Computed values

At the PBEsol level, the tetragonal Ag₃Hf(100) surface [P4/nmm] (9.6 Å thick film) shows an E_vac − EF of 3.87 eV.
At the TM level, the orthorhombic CrPdO₄(010) surface [Cmmm] (9.5 Å thick film) shows an E_vac − EF of 6.28 eV.
At the LDA level, a sheet of GaVCGe (remark: doubtful) shows an E_vac − EF of 4.38 eV.
At the r²SCAN+rVV10 level, the trigonal InAgNi₂(10-10) surface [P-3m1] (5.8 Å thick film) shows an E_vac − EF of 4.26 eV.
According to r²SCAN+rVV10, the orthorhombic SnNiCuAg(010) surface [Ama2] (4.5 Å thick film) has an E_vac − EF of 4.56 eV.
According to r²SCAN+SOC, the orthorhombic Sn₂Al₂Ba₃(100) surface [Immm] (11.4 Å thick film) has an E_vac − EF of 3.10 eV.
According to r²SCAN, the (001) surface of ScGe3 [Cmcm] (3.8 Å film) has an E_vac − EF of 4.21 eV.
According to PBEsol, a (11-20) surface slab of VTa₂C₂ (thickness ≈ 9 Å, indices referred to the ordered cell, Hf substituted for the outermost Ta) has an E_vac − EF of 3.15 eV.
At the rev-vdW-DF2 level, the orthorhombic RhLaSi₂(001) surface [Cmcm] (8.4 Å thick film) shows an E_vac − EF of 4.06 eV.
At the r²SCAN level, the tetragonal ZnBa₂(110) surface [I4/mmm] (8.6 Å thick film) shows an E_vac − EF of 2.49 eV.
At the r²SCAN level, the rhombohedral Pd₂MgSr(11-20) surface [R-3m] (4.5 Å thick film) shows an E_vac − EF of 3.69 eV.
At the PBEsol level, a (001) surface slab of In₂Zr (approximately 14 Å thick, with Sn on the outermost In sites) shows an E_vac − EF of 3.91 eV.
According to r²SCAN, the rhombohedral WNb₃C₄(11-20) surface [R-3m] (4.7 Å thick film) has an E_vac − EF of 4.15 eV.
At the r²SCAN+SOC level, the orthorhombic Cu₂BaP₄(010) surface [Fddd] (7.5 Å thick film) (remark: doubtful) shows an E_vac − EF of 3.48 eV.
According to r²SCAN, the cubic MoV(110) surface [Fd-3m] (8.6 Å thick film) has an E_vac − EF of 4.65 eV.
At the HSE06 level, the tetragonal Al₅CuCo₄(110) surface [P4/mmm] (8.0 Å thick film) shows an E_vac − EF of 4.71 eV.
At the SG4 level, the tetragonal In₄Cu(001) surface [P4/nbm] (5.8 Å thick film) shows an E_vac − EF of 3.94 eV.
According to LDA, the monoclinic AlZnNi₄(100) surface [C2/m] (15.3 Å thick film) has an E_vac − EF of 4.81 eV.
According to LDA+SOC, the tetragonal IrMgGe(100) surface [P4/nmm] (12.2 Å thick film) has an E_vac − EF of 4.48 eV.
According to HSE06, the (100) surface of Pd4Au3Al [I4/mmm] (8.2 Å film) (remark: doubtful) has an E_vac − EF of 4.91 eV.
According to PBEsol, the tetragonal Sc₃GeN(101) surface [P4/mbm] (7.1 Å thick film) has an E_vac − EF of 3.03 eV.
At the HSE06 level, a (100) surface slab of InZrSc₂ (t_film ≈ 13 Å, surface ∥ parent {110}_tet, Li replacing the outermost Sc) shows an E_vac − EF of 3.25 eV.
According to LDA, the (100) surface of Ta2Ge [Pnma] (6.8 Å film) has an E_vac − EF of 3.29 eV.
According to HSEsol, the cubic IrMnCrSi(110) surface [F-43m] (4.1 Å thick film) has an E_vac − EF of 4.37 eV.